Relaxed structures from a DFT study of interstitial O near the interface of amorphous HfO2 on monolayer WS2

They can include metastable forms and reference structures, such as a clean host or a free molecule. Learned potentials proposed many of the starting structures, and made any amorphous part.

A periodic cell (H8Hf46O97S32W16, charge -1, net moment 1 μB), relaxed in r2SCAN+rVV10:
199
Lattice="12.6808 0 0 0 10.9819 0 0 0 19.6542" pbc="T T T"
S 1.394 1.45 1.524
S 4.544 1.455 1.525
S 7.715 1.45 1.5
S 10.913 1.454 1.527
S 2.97 4.192 1.541
S 6.13 4.188 1.514
S 9.324 4.171 1.512
S 12.497 4.18 1.518
S 1.4 6.934 1.512
S 7.716 6.934 1.492
S 10.909 6.921 1.477
S 2.983 9.698 1.518
S 6.129 9.694 1.517
S 9.322 9.709 1.5
S 12.51 9.694 1.483
S 4.532 6.96 1.552
W 9.31 6.022 3.046
W 10.921 8.761 3.03
W 2.969 0.537 3.096
W 6.138 0.538 3.081
W 9.306 0.543 3.066
W 12.493 0.522 3.082
W 1.389 3.273 3.104
W 4.559 3.279 3.096
W 7.724 3.279 3.067
W 10.908 3.282 3.092
W 2.972 6.024 3.103
W 6.141 6.027 3.074
W 12.491 6.02 3.067
W 1.397 8.767 3.068
W 4.559 8.782 3.097
W 7.722 8.767 3.053
S 10.884 1.435 4.646
S 7.722 1.455 4.639
S 6.154 4.203 4.643
S 9.307 4.206 4.632
S 1.385 6.941 4.649
S 7.736 6.944 4.62
S 10.884 6.938 4.595
S 6.16 9.686 4.65
S 9.327 9.657 4.576
S 12.488 9.658 4.612
S 1.373 1.436 4.658
S 4.559 1.448 4.661
S 2.982 4.194 4.672
S 12.484 4.209 4.656
S 4.573 6.944 4.653
S 2.966 9.682 4.656
H 9.031 10.121 6.705
H 9.067 3.351 7.133
H 11.198 7.426 7.052
O 11.921 10.603 7.339
O 2.536 1.992 7.362
O 12.129 2.534 7.382
H 6.26 5.4 7.428
O 3.601 6.556 7.384
O 12.111 7.482 7.359
O 9.159 10.81 7.365
O 6.661 6.277 7.547
Hf 10.772 1.163 7.611
O 1.605 4.672 7.635
O 5.272 3.821 7.771
O 4.293 9.662 7.814
O 8.987 2.776 7.913
O 1.907 9.635 8.018
O 10.937 4.96 8.214
Hf 3.058 0.361 8.312
O 5.112 1.015 8.254
Hf 3.57 4.75 8.293
O 7.578 8.957 8.423
Hf 1.059 2.794 8.46
Hf 0.058 5.749 8.5
Hf 12.658 9.192 8.47
Hf 6.49 2.547 8.672
Hf 3.329 7.989 8.662
Hf 5.956 10.129 8.82
O 1.345 7.362 9.069
O 7.44 0.68 9.247
Hf 7.165 7.045 9.253
O 0.99 1.026 9.358
O 9.07 6.404 9.396
O 10.654 8.838 9.41
Hf 9.064 10.052 9.417
O 10.449 0.683 9.489
O 7.428 4.331 9.527
Hf 9.585 4.383 9.526
O 5.342 8.101 9.586
O 3.075 3.294 9.828
O 0.471 4.228 9.852
O 3.756 5.946 9.865
O 3.159 0.235 10.331
O 12.057 6.538 10.288
O 0.449 9.545 10.417
O 11.023 3.155 10.519
O 5.747 2.545 10.562
O 5.74 10.539 10.736
O 8.391 8.534 10.834
Hf 10.167 7.325 10.922
O 3.096 8.317 10.859
O 8.445 2.619 11.018
O 6.534 6.22 11.099
Hf 1.041 0.349 11.234
Hf 0.909 7.679 11.201
Hf 10.224 1.575 11.346
O 10.216 5.304 11.348
O 8.8 10.932 11.324
Hf 7.003 1.044 11.434
Hf 4.598 6.828 11.41
Hf 6.913 4.181 11.555
Hf 12.178 4.668 11.584
Hf 3.667 2.82 11.656
Hf 3.997 10.113 11.792
O 1.276 5.714 11.938
O 11.63 8.136 12.126
O 11.953 0.708 12.201
O 1.812 2.041 12.159
O 4.961 4.379 12.239
O 5.25 8.607 12.475
O 2.15 10.28 12.57
O 4.532 1.033 12.662
Hf 8.207 9.304 12.752
O 6.825 2.465 13.031
O 9.243 7.38 12.967
O 8.217 4.675 13.053
O 1.474 7.949 13.076
O 6.996 10.868 13.121
O 9.768 1.717 13.332
O 12.307 3.561 13.284
O 3.739 6.575 13.27
O 2.857 3.856 13.517
O 9.9 9.833 13.509
O 12.147 6.171 13.78
Hf 1.72 6.088 13.948
Hf 11.013 7.928 14.045
Hf 1.297 2.567 14.121
O 6.029 6.078 14.144
Hf 11.136 0.36 14.178
Hf 8.476 3.013 14.319
Hf 5.762 0.998 14.403
Hf 8.058 6.281 14.402
Hf 5.107 7.912 14.382
O 7.284 8.307 14.421
Hf 1.561 9.441 14.434
Hf 4.598 4.633 14.478
O 12.187 9.574 14.551
O 1.573 0.5 14.708
O 3.502 9.038 14.901
O 4.858 2.727 15.154
Hf 11.542 4.768 15.216
O 9.986 6.195 15.171
O 5.967 10.031 15.25
O 12.346 1.787 15.348
O 0.93 4.482 15.265
O 1.283 7.498 15.408
O 7.421 1.739 15.516
O 10.118 3.285 15.508
O 7.786 4.538 15.522
O 3.237 5.715 15.527
O 4.394 0.363 15.783
O 10.11 0.535 15.838
O 9.897 8.725 15.92
O 2.227 2.468 16.074
O 5.223 7.832 16.436
O 5.346 4.856 16.499
O 11.963 6.461 16.536
O 7.857 6.936 16.51
Hf 7.088 8.869 16.647
O 1.571 9.642 16.665
Hf 1.187 0.69 16.787
Hf 3.765 9.544 16.906
Hf 4.14 2.12 17.064
Hf 11.175 2.112 17.055
Hf 10.161 7.113 17.141
Hf 1.274 3.936 17.249
O 11.838 4.068 17.159
O 8.039 10.531 17.214
Hf 0.813 7.66 17.286
Hf 7.174 5.119 17.352
Hf 3.809 5.947 17.448
Hf 10.201 10.179 17.384
O 11.994 0.137 17.461
Hf 7.718 1.572 17.5
O 3.016 0.509 17.783
O 3 7.881 17.834
O 3.326 3.883 17.919
O 1.627 5.839 17.902
O 5.792 1.48 17.998
O 0.501 2.232 18.033
O 11.581 8.462 17.963
O 5.583 9.68 18.012
O 7.74 3.444 18.149
O 9.687 1.318 18.222
O 9.177 5.661 18.275
O 8.909 8.502 18.3
H 5.745 10.609 18.282
O 5.66 6.066 18.602
H 9.558 4.861 18.653
H 8.791 8.314 19.236
H 5.792 6.745 19.271

A periodic cell (H8Hf46O97S32W16, charge -2), relaxed in r2SCAN+rVV10:
199
Lattice="12.6808 0 0 0 10.9819 0 0 0 19.6542" pbc="T T T"
S 1.529 1.536 1.53
S 4.675 1.541 1.548
S 7.838 1.534 1.516
S 11.034 1.534 1.521
S 6.258 4.271 1.527
S 9.448 4.253 1.515
S 12.628 4.261 1.518
S 1.532 7.015 1.514
S 4.673 7.042 1.546
S 7.838 7.019 1.502
S 11.035 7.003 1.477
S 3.118 9.783 1.526
S 9.447 9.791 1.498
S 12.637 9.776 1.481
S 3.106 4.28 1.558
S 6.265 9.796 1.557
W 9.439 6.105 3.048
W 11.047 8.846 3.03
W 3.096 0.622 3.111
W 6.267 0.632 3.111
W 9.436 0.625 3.072
W 12.618 0.607 3.078
W 1.517 3.358 3.11
W 4.688 3.366 3.115
W 7.854 3.362 3.079
W 11.036 3.361 3.09
W 3.107 6.115 3.11
W 6.269 6.113 3.083
W 12.618 6.102 3.067
W 1.523 8.85 3.067
W 4.688 8.861 3.107
W 7.86 8.851 3.067
S 11.016 1.517 4.648
S 9.443 4.291 4.633
S 7.869 7.025 4.63
S 11.014 7.021 4.592
S 9.466 9.744 4.591
S 12.616 9.744 4.613
S 1.493 1.52 4.663
S 4.679 1.537 4.685
S 7.861 1.543 4.657
S 3.104 4.284 4.684
S 6.286 4.29 4.656
S 12.608 4.29 4.658
S 1.508 7.027 4.651
S 4.704 7.029 4.663
S 3.087 9.761 4.661
S 6.29 9.768 4.666
H 9.062 10.252 6.747
H 9.447 3.434 7.053
H 11.196 7.391 7.094
O 3.549 6.589 7.248
O 2.52 1.981 7.385
O 12.187 2.563 7.436
O 12.115 7.499 7.368
O 11.882 10.603 7.356
O 9.137 10.953 7.402
H 6.287 5.364 7.459
O 6.775 6.196 7.591
Hf 10.815 1.225 7.718
O 5.3 3.887 7.742
O 1.58 4.683 7.66
O 9.254 2.859 7.811
O 4.244 9.707 7.757
O 1.866 9.631 8.008
O 10.966 5.072 8.076
Hf 3.56 4.795 8.194
O 5.057 1.036 8.304
Hf 2.996 0.348 8.362
O 7.574 9.077 8.353
Hf 1.103 2.815 8.548
Hf 0.071 5.775 8.53
Hf 12.624 9.2 8.484
Hf 3.317 7.975 8.603
Hf 6.422 2.562 8.689
Hf 5.905 10.146 8.772
O 1.351 7.369 9.068
Hf 7.17 7.181 9.211
O 7.387 0.786 9.323
O 0.973 1.013 9.392
Hf 9.663 4.487 9.432
O 9.05 6.448 9.352
O 5.317 8.129 9.403
O 10.605 8.884 9.408
Hf 9.031 10.122 9.44
O 10.421 0.713 9.577
O 7.674 3.961 9.665
O 3.722 6.017 9.697
O 3.016 3.325 9.768
O 0.313 4.207 9.897
O 12.059 6.602 10.295
O 3.146 0.195 10.372
O 0.428 9.527 10.431
O 5.691 2.641 10.559
O 10.76 3.162 10.616
O 5.775 10.373 10.731
O 8.34 8.55 10.8
O 6.538 6.127 10.869
Hf 10.134 7.384 10.915
O 3.089 8.243 10.871
Hf 0.917 7.688 11.217
Hf 1.046 0.318 11.28
O 10.208 5.388 11.313
O 8.684 10.931 11.338
Hf 4.569 6.669 11.398
Hf 6.739 1.033 11.462
Hf 10.102 1.54 11.483
Hf 3.659 2.844 11.611
Hf 6.857 4.242 11.631
Hf 12.124 4.711 11.683
O 8.168 2.49 11.801
Hf 4.04 9.935 11.8
O 4.774 4.601 11.978
O 1.283 5.675 11.969
O 11.562 8.161 12.141
O 11.901 0.673 12.208
O 1.819 2.021 12.184
O 5.497 8.264 12.249
O 4.736 1.182 12.413
O 2.12 10.198 12.58
Hf 8.105 9.32 12.749
O 8.234 4.784 13.039
O 9.122 7.428 12.977
O 1.352 7.914 13.128
O 7.102 0.09 13.246
O 3.619 6.739 13.234
O 12.304 3.488 13.282
O 6.281 3.126 13.445
O 9.828 1.671 13.474
O 9.838 9.802 13.507
O 3.007 3.714 13.569
O 12.014 6.08 13.675
O 4.642 10.016 13.686
Hf 1.761 6.066 13.982
Hf 10.939 7.898 14.04
O 5.926 6.019 14.149
Hf 11.12 0.282 14.209
Hf 1.316 2.54 14.155
Hf 8.344 2.964 14.19
Hf 4.953 7.962 14.286
Hf 7.943 6.308 14.406
Hf 5.582 0.657 14.466
Hf 4.806 4.28 14.491
O 7.134 8.439 14.488
Hf 1.548 9.396 14.475
O 12.174 9.504 14.6
O 1.661 0.462 14.764
O 9.905 6.174 15.143
O 0.883 4.458 15.236
Hf 11.448 4.723 15.172
O 3.322 8.796 15.22
O 4.576 2.225 15.253
O 12.351 1.695 15.353
O 1.206 7.408 15.434
O 7.345 1.68 15.454
O 10.012 3.277 15.457
O 7.701 4.51 15.475
O 3.321 5.57 15.478
O 10.069 0.468 15.857
O 9.838 8.688 15.926
O 5.567 10.318 16.009
O 2.159 2.495 16.155
O 5.211 7.708 16.361
O 11.875 6.408 16.514
O 7.79 6.875 16.512
O 5.254 4.34 16.583
Hf 7.005 8.808 16.667
Hf 1.179 0.643 16.805
O 1.496 9.582 16.806
Hf 11.097 2.033 17.028
Hf 3.823 9.388 17.047
O 11.756 3.994 17.125
Hf 10.072 7.057 17.117
Hf 4.128 2.311 17.197
Hf 1.146 3.906 17.262
Hf 7.137 4.992 17.312
Hf 0.723 7.626 17.297
O 7.995 10.454 17.275
Hf 7.631 1.485 17.418
Hf 3.715 5.87 17.391
Hf 10.153 10.123 17.419
O 11.951 0.087 17.465
O 3.2 0.443 17.495
O 1.538 5.813 17.868
O 3 7.764 17.927
O 5.748 1.552 18.035
O 11.507 8.395 17.978
O 0.451 2.168 18.063
O 7.799 3.365 18.096
O 3.176 3.909 18.078
O 9.633 1.25 18.209
O 9.097 5.598 18.262
O 8.859 8.428 18.321
O 5.633 9.098 18.337
O 5.586 5.993 18.501
H 9.473 4.774 18.592
H 5.712 6.901 18.816
H 5.889 9.877 18.85
H 8.714 8.153 19.231

A periodic cell (H8Hf46O97S32W16, charge +1, net moment 1 μB), relaxed in r2SCAN+rVV10:
199
Lattice="12.6808 0 0 0 10.9819 0 0 0 19.6542" pbc="T T T"
S 1.397 1.362 1.527
S 4.544 1.366 1.537
S 7.711 1.365 1.5
S 10.909 1.368 1.519
S 6.126 4.108 1.516
S 9.32 4.095 1.506
S 12.502 4.097 1.517
S 1.404 6.846 1.526
S 10.909 6.838 1.482
S 7.713 6.851 1.497
S 2.986 9.607 1.534
S 6.129 9.605 1.537
S 9.321 9.617 1.503
S 12.51 9.601 1.487
S 2.972 4.104 1.561
S 4.536 6.864 1.56
W 9.309 5.94 3.045
W 10.92 8.676 3.033
W 2.967 0.45 3.106
W 12.488 0.435 3.073
W 6.138 0.452 3.088
W 9.304 0.458 3.058
W 1.387 3.182 3.109
W 4.561 3.191 3.105
W 7.723 3.197 3.06
W 10.905 3.2 3.078
W 2.973 5.936 3.115
W 6.143 5.94 3.08
W 12.487 5.934 3.069
W 1.394 8.677 3.076
W 4.558 8.688 3.109
W 7.723 8.681 3.06
S 1.363 1.345 4.649
S 7.729 1.373 4.633
S 10.881 1.356 4.626
S 6.162 4.114 4.641
S 9.309 4.121 4.622
S 12.476 4.12 4.646
S 7.741 6.857 4.622
S 10.885 6.853 4.598
S 9.33 9.579 4.576
S 12.483 9.578 4.61
S 4.56 1.36 4.665
S 2.98 4.101 4.676
S 1.379 6.852 4.652
S 4.575 6.851 4.663
S 2.965 9.591 4.66
S 6.163 9.6 4.655
H 9.059 10.096 6.699
H 11.197 7.412 7.124
O 2.446 1.988 7.198
H 9.05 3.427 7.175
O 12.079 2.568 7.31
O 11.902 10.635 7.277
O 9.152 10.804 7.345
H 6.295 5.45 7.421
O 12.118 7.489 7.405
O 6.695 6.33 7.537
Hf 10.745 1.187 7.573
O 1.581 4.753 7.613
O 3.618 6.644 7.555
O 5.315 3.891 7.734
O 4.302 9.759 7.821
O 8.952 2.821 7.929
O 1.907 9.741 7.981
O 5.154 1.087 8.223
Hf 3.591 4.763 8.238
Hf 3.087 0.481 8.307
Hf 1.051 2.837 8.349
O 11.04 4.951 8.393
O 7.56 8.977 8.468
Hf 12.659 9.271 8.451
Hf 6.561 2.608 8.634
Hf 0.113 5.814 8.599
Hf 3.275 8.176 8.684
Hf 5.975 10.208 8.827
O 1.306 7.49 9.094
O 7.49 0.699 9.223
O 1.015 1.109 9.319
Hf 7.178 7.053 9.27
O 9.1 6.425 9.428
O 10.691 8.844 9.416
Hf 9.096 10.061 9.408
O 10.488 0.719 9.459
O 3.003 3.204 9.53
O 7.436 4.426 9.545
Hf 9.579 4.394 9.638
O 5.273 8.056 9.601
O 0.698 4.258 9.998
O 3.625 5.63 10.09
O 3.139 0.144 10.297
O 0.453 9.673 10.398
O 5.916 2.567 10.495
O 12.15 6.54 10.451
O 11.139 3.203 10.587
O 5.784 10.577 10.748
O 3.055 8.257 10.847
O 8.422 8.555 10.847
O 8.559 2.681 10.992
Hf 10.184 7.354 10.955
O 6.51 6.257 11.113
Hf 1.152 0.507 11.22
Hf 0.882 7.883 11.224
Hf 10.312 1.583 11.336
O 8.886 10.947 11.294
Hf 7.102 1.089 11.371
Hf 2.782 4.047 11.363
O 10.222 5.334 11.409
Hf 4.595 6.878 11.408
Hf 6.783 4.199 11.534
Hf 12.161 4.695 11.665
Hf 4.026 10.149 11.812
O 1.476 5.58 11.97
O 1.752 2.324 12.087
O 11.62 8.258 12.145
O 12.029 0.761 12.233
O 4.793 4.479 12.188
O 5.253 8.602 12.487
O 2.094 10.274 12.539
Hf 8.237 9.331 12.761
O 4.502 0.662 12.957
O 6.78 2.499 13
O 8.139 4.702 13.024
O 9.267 7.407 12.981
O 1.463 7.937 13.101
O 7.141 10.952 13.107
O 9.781 1.72 13.306
O 3.733 6.636 13.298
O 12.282 3.602 13.381
O 9.932 9.849 13.54
O 2.723 4.087 13.639
O 12.165 6.173 13.681
Hf 1.748 6.117 14.044
Hf 11.033 7.969 14.067
Hf 11.153 0.385 14.172
Hf 1.309 2.621 14.162
O 5.99 6.048 14.246
Hf 5.837 1.039 14.32
Hf 8.5 3.043 14.28
Hf 4.569 4.594 14.449
Hf 8.041 6.297 14.379
Hf 5.071 7.902 14.398
O 7.253 8.327 14.419
Hf 1.594 9.487 14.433
O 12.223 9.609 14.601
O 1.683 0.563 14.728
O 3.521 9.111 14.971
O 4.738 2.639 15.095
O 9.973 6.204 15.146
Hf 11.527 4.798 15.188
O 5.978 10.101 15.247
O 0.897 4.571 15.344
O 12.399 1.797 15.372
O 1.341 7.561 15.448
O 7.467 1.825 15.521
O 10.138 3.298 15.466
O 7.78 4.549 15.507
O 3.325 5.771 15.585
O 10.132 0.569 15.837
O 9.843 8.745 15.929
O 5.02 0 15.954
O 2.228 2.61 16.128
O 11.949 6.569 16.444
O 5.258 7.88 16.437
O 7.852 6.91 16.5
O 5.265 4.554 16.645
Hf 7.142 8.843 16.662
O 1.59 9.687 16.748
Hf 1.231 0.752 16.781
Hf 3.761 9.53 16.998
Hf 11.165 2.123 17.056
Hf 4.202 2.465 17.09
Hf 10.131 7.126 17.128
O 11.775 4.117 17.177
O 8.019 10.567 17.192
Hf 1.183 4.002 17.311
Hf 7.173 5.081 17.334
Hf 0.773 7.724 17.305
O 12.011 0.155 17.449
Hf 10.201 10.22 17.388
O 3.203 0.596 17.517
Hf 7.7 1.596 17.494
Hf 3.767 5.957 17.521
O 1.562 5.913 17.929
O 3.024 7.88 17.923
O 5.783 1.697 18.015
O 11.534 8.476 17.988
O 0.481 2.253 18.052
O 7.876 3.472 18.138
O 3.22 3.98 18.089
O 5.643 9.555 18.122
O 9.694 1.296 18.226
O 9.148 5.71 18.303
O 8.842 8.517 18.275
H 5.835 10.443 18.463
H 9.523 4.887 18.637
O 5.666 6.118 18.564
H 5.821 6.955 19.016
H 8.691 8.281 19.195

A periodic cell (H8Hf46O97S32W16), relaxed in HSE06+D3(BJ):
199
Lattice="12.6808 0 0 0 10.9819 0 0 0 19.6542" pbc="T T T"
S 1.33 1.348 1.529
S 7.654 1.349 1.512
S 4.483 1.352 1.533
S 10.846 1.355 1.536
S 6.069 4.091 1.522
S 9.261 4.082 1.52
S 12.434 4.085 1.523
S 1.335 6.836 1.52
S 7.656 6.839 1.51
S 10.845 6.826 1.497
S 2.921 9.597 1.526
S 6.069 9.591 1.536
S 9.254 9.6 1.524
S 12.442 9.593 1.496
S 2.906 4.089 1.55
S 4.475 6.853 1.554
W 10.857 8.662 3.037
W 2.906 0.437 3.089
W 6.075 0.437 3.079
W 9.242 0.443 3.065
W 12.43 0.423 3.073
W 1.325 3.172 3.095
W 4.497 3.178 3.088
W 7.663 3.181 3.061
W 10.845 3.188 3.081
W 2.908 5.923 3.091
W 6.08 5.925 3.072
W 9.248 5.925 3.05
W 12.429 5.923 3.063
W 1.332 8.668 3.062
W 4.495 8.678 3.092
W 7.657 8.665 3.062
S 1.309 1.335 4.633
S 4.494 1.348 4.639
S 10.825 1.344 4.618
S 7.659 1.357 4.621
S 2.917 4.093 4.646
S 6.09 4.099 4.622
S 9.246 4.105 4.614
S 12.424 4.11 4.63
S 1.323 6.843 4.627
S 4.503 6.839 4.634
S 7.671 6.841 4.611
S 10.829 6.839 4.591
S 2.901 9.582 4.634
S 6.09 9.586 4.636
S 9.262 9.562 4.571
S 12.429 9.564 4.597
H 9.059 10.112 6.674
H 11.289 7.446 6.979
H 9.021 3.431 7.149
O 2.463 2.023 7.232
O 12.066 2.584 7.347
O 11.912 10.659 7.286
O 9.163 10.788 7.347
H 6.289 5.47 7.442
O 12.157 7.524 7.383
Hf 10.742 1.197 7.548
O 1.592 4.771 7.633
O 6.715 6.332 7.562
O 3.626 6.645 7.629
O 5.315 3.914 7.785
O 4.306 9.787 7.832
O 8.937 2.843 7.912
O 1.912 9.769 7.985
O 5.165 1.107 8.232
Hf 3.089 0.51 8.31
Hf 3.588 4.766 8.29
Hf 1.048 2.861 8.359
O 11.017 5.007 8.372
Hf 12.664 9.292 8.444
O 7.562 8.992 8.489
Hf 6.572 2.628 8.641
Hf 0.106 5.833 8.589
Hf 3.268 8.216 8.679
Hf 5.983 10.236 8.821
O 1.302 7.516 9.099
O 7.496 0.706 9.227
O 1.039 1.129 9.329
Hf 7.186 7.07 9.28
O 10.472 0.735 9.44
O 10.707 8.854 9.423
Hf 9.11 10.066 9.403
O 9.095 6.44 9.453
O 2.979 3.235 9.589
O 7.463 4.417 9.565
Hf 9.598 4.415 9.625
O 5.282 8.073 9.607
O 0.61 4.276 9.94
O 3.673 5.601 10.166
O 3.153 0.169 10.306
O 0.465 9.697 10.398
O 5.94 2.571 10.507
O 12.178 6.555 10.459
O 11.118 3.213 10.592
O 5.793 10.58 10.743
O 3.067 8.285 10.82
O 8.448 8.562 10.862
O 8.561 2.671 11.011
Hf 10.207 7.362 10.955
O 6.499 6.249 11.111
Hf 1.177 0.528 11.22
Hf 0.889 7.916 11.217
Hf 10.313 1.585 11.325
O 8.895 10.949 11.291
Hf 7.112 1.088 11.375
Hf 2.895 4.036 11.449
O 10.252 5.35 11.398
Hf 4.611 6.945 11.384
Hf 6.818 4.19 11.551
Hf 12.188 4.694 11.648
Hf 4.046 10.194 11.824
O 1.505 5.512 11.982
O 1.789 2.325 12.115
O 11.645 8.263 12.143
O 12.045 0.78 12.214
O 4.852 4.378 12.264
O 5.239 8.631 12.505
O 2.114 10.28 12.536
Hf 8.269 9.338 12.769
O 4.55 0.707 12.94
O 6.833 2.488 13.014
O 8.169 4.707 13.036
O 9.295 7.418 12.989
O 1.512 7.924 13.082
O 7.155 10.942 13.105
O 9.81 1.726 13.3
O 3.774 6.61 13.267
O 12.314 3.616 13.38
O 9.964 9.856 13.531
O 2.761 4.081 13.681
O 12.201 6.187 13.7
Hf 1.775 6.112 14.037
Hf 11.057 7.978 14.065
Hf 11.186 0.393 14.151
Hf 1.329 2.625 14.168
Hf 5.877 1.048 14.326
Hf 8.537 3.049 14.284
O 6.024 6.053 14.253
Hf 8.073 6.304 14.393
Hf 5.09 7.889 14.396
O 7.271 8.325 14.418
Hf 1.616 9.478 14.426
Hf 4.61 4.595 14.478
O 12.253 9.619 14.564
O 1.699 0.551 14.727
O 3.536 9.087 14.968
O 4.771 2.631 15.118
Hf 11.563 4.804 15.193
O 10.011 6.216 15.15
O 5.979 10.111 15.25
O 0.93 4.566 15.349
O 12.424 1.793 15.359
O 1.323 7.561 15.433
O 7.499 1.832 15.523
O 10.175 3.305 15.455
O 7.816 4.559 15.51
O 3.362 5.812 15.574
O 10.17 0.566 15.816
O 9.924 8.732 15.91
O 5.021 10.963 15.913
O 2.245 2.592 16.128
O 5.276 7.896 16.435
O 11.978 6.523 16.497
O 7.879 6.924 16.504
O 5.291 4.581 16.622
Hf 7.143 8.847 16.674
O 1.613 9.677 16.736
Hf 1.253 0.741 16.774
Hf 11.197 2.111 17.044
Hf 3.777 9.516 16.993
Hf 4.216 2.43 17.096
Hf 10.17 7.13 17.139
O 11.81 4.089 17.168
O 8.048 10.562 17.15
Hf 1.208 3.985 17.313
Hf 7.205 5.083 17.339
Hf 0.803 7.707 17.305
O 12.034 0.15 17.433
Hf 10.231 10.219 17.36
O 3.217 0.582 17.512
Hf 7.727 1.59 17.497
Hf 3.789 5.946 17.522
O 1.605 5.895 17.919
O 3.034 7.87 17.906
O 5.806 1.669 17.999
O 0.507 2.234 18.039
O 11.574 8.471 17.976
O 7.883 3.463 18.124
O 3.251 3.964 18.063
O 5.654 9.594 18.102
O 9.716 1.285 18.197
O 9.167 5.702 18.285
O 8.891 8.538 18.258
H 5.822 10.488 18.425
O 5.683 6.075 18.558
H 9.534 4.909 18.681
H 5.837 6.755 19.215
H 8.767 8.427 19.202
